Task: estimate the HSE06 result for a substitutional Al dopant neighboring the C self-interstitial in C (carbon) (#227) (charge -2, spin 1/2, about Cs symmetry, nucleus: C with 4 C at 1.39 to 1.55 Å, 1.39 Å from the atom with the most spin).
Answer: smallest-magnitude principal value of the ¹³C hyperfine tensor -21.4 MHz, intermediate-magnitude principal value of the ¹³C hyperfine tensor -21.8 MHz, ¹³C hyperfine principal value A_zz (largest in magnitude) -26.6 MHz and core polarisation term of the ¹³C isotropic HFCC 2.96 MHz

Task: estimate the r2SCAN result for the N_O defect in a-In-Zn-O (In/Zn = 1/5) (O site, d(O–Zn) = 2.08, 2.08 Å and d(O–In) = 2.20, 2.31 Å in the defect-free cell, E_F = E_CBM, chemical potentials from ½N2 and ½O2) (remark: a learned potential made the glass; not checked against measurements, and a related check on crystals missed; one site in one model; includes a lasting rearrangement of the glass).
Answer: E_f (q = +1) 4.96 eV

Q: What does RPBE//r²SCAN+rVV10 give for the removal of one surface atom as Ir(g) on initially clean Ir(100) after adsorption of 0.9 Br atoms per nm² (surface unit cell of 1.18 nm²) (remark: not checked against measurements; an upper bound)?
A: The removal energy of the most easily removed site found, with surface species providing any ligands is 6.66 eV.

Task: estimate the harmonic transition-state theory on rev-vdW-DF2 result for the elementary step CH3N(CH3)CH2C(CH3)O* + * → CH3CCH2N(CH3)CH3* + O* on NiAl(100) with Al termination (remark: this method missed its lab check on barriers).
Answer: log10 of the rate constant of the forward reaction in s⁻¹ at 200 °C 5.7, log10 of the rate constant of the forward reaction in s⁻¹ at 300 °C 7.1, log10 of the rate constant of the forward reaction in s⁻¹ at 400 °C 8.0, base-10 logarithm of the per-site reverse rate constant in s⁻¹ at 300 °C and unit coverages -2.7 and log10 of the reaction probability per gas-surface collision at 300 °C 0.0

Task: estimate the G0W0@ωB97X-D3(BJ)//ωB97X-D3(BJ) result for gaseous MgCl(NH2) (name: amidochloromagnesium).
Answer: binding energy of the occupied level numbered 1 from the HOMO, degenerate sets counted once 9.3 eV

Q: What does HSE06 give for C on As's site next to a vacancy of As in zinc-blende GaAs (F-43m) (charge +1, spin 1/2, about Cs symmetry, nucleus: C with 4 Ga at 1.98 to 2.08 Å, part of the defect, 6.28 Å from the atom with the most spin) (remark: this charge is never the stable one)?
A: The smallest-magnitude principal value of the ¹³C hyperfine tensor is 0.84 MHz, the intermediate-magnitude principal value of the ¹³C hyperfine tensor is 0.99 MHz, the ¹³C hyperfine principal value A_zz (largest in magnitude) is 1.78 MHz and the core polarisation term of the ¹³C isotropic HFCC is -0.04 MHz.

Q: What does r²SCAN+rVV10 give for the etch step COF2(g) → COF (on 1 As) + F (on 1 In) (COF2 breaking its C-F bond) on clean InAs(110) slab (surface unit cell of 1.57 nm²) (remark: not checked against measurements; a higher saddle may lie on the way; the path starts from an adduct; the saddle covers only a later part of the step; the saddle covers only part of the step)?
A: The activation energy of the reverse reaction is 1.10 eV.

Task: estimate the r²SCAN+rVV10 on rev-vdW-DF2 geometries result for an ordered monolayer of the alkene C8H8 (Si-H* + R-CH=CH2 → Si-CH2CH2R*, R = phenyl) on H-capped Si(110) (every first-layer Si bearing a single H) (remark: not checked against measurements; a small difference, which magnifies errors).
Answer: incremental reaction energy per added molecule (3.19 → 4.79 nm⁻², negative if exothermic) -1.8 eV

Task: estimate the r²SCAN on HSE06 geometries result for an O-for-N substitution neighboring an O-for-N substitution in wurtzite aluminium nitride (#186) (charge +1, spin 1/2, about Cs symmetry, nucleus: Al with 2 N at 1.88 to 1.91 Å and 2 O at 1.99 to 2.00 Å, with the most spin) (remark: this charge is never the stable one).
Answer: aluminum-27 nuclear quadrupole coupling eQV_zz/h 12.9 MHz and spin-up minus spin-down electron count in the atom's Voronoi cell 0.261 electrons

Q: What does G0W0@ωB97X-D3(BJ)//ωB97X-D3(BJ) give for gaseous BHFCl (name: chlorofluoroborane) (remark: not checked against measurements)?
A: The binding energy of the occupied level numbered 8 from the HOMO, degenerate sets counted once is 26.3 eV and the binding energy of the occupied level numbered 9 from the HOMO, degenerate sets counted once is 38.7 eV.

Q: What does PBEsol ΔSCF on r²SCAN+rVV10 geometries give for a Si atom (in C6H14NSi; bonded to 2 H and N, and to N of the surface) of reacted SiH3(NiPr2) (split into C6H14NSi (on N and Si), H (on Si) and 2 × H (on N)) on bare (0001)-oriented β-Si3N4 surface (at a coverage of 0.67/nm²) (remark: its lab check passed, but had no case like this; the surface is metastable, as it has a lower form; other products may be lower)?
A: The Si 2p3/2 core ionization energy (relative to the vacuum level of the surface with no adsorbate, calibrated using one experimental peak) is 106.43 eV and the Si 2p3/2 chemical shift referenced to the substrate's own Si 2p3/2 line is -0.29 eV.

Q: What does r2SCAN give for an ordered alloy with Mg on 1 of 8 In sites in InP (F-43m) (neutral In7MgP8 cell of symmetry F-43m, in shear on (111) along [11-2], other stresses relaxed)?
A: The strain normal to the shear plane at 1.4% shear strain is 0.0 %, the strain normal to the shear plane at 3.5% shear strain is 0.0 %, the strain normal to the shear plane at 7% shear strain is -0.1 %, the strain normal to the shear plane at 10.5% shear strain is -0.2 %, the strain normal to the shear plane at 14% shear strain is -0.4 % and the strain normal to the shear plane at 17.5% shear strain is -0.6 %.